| Crystal | Space group | Functional | CIELAB lightness L* | CIELAB a* | b* (CIELAB color) | C* value in CIELAB color space |
|---|---|---|---|---|---|---|
| triclinic Au₃Sb₂Te₂ | P1̄, #2 | r²SCAN+rVV10 | 77 | -1 | 1 | 2 |